mBEEF predicts that RbBe₃ZnPAs₂ (No. 25) has a m_h* (harmonic average over directions) of 0.317 m_0.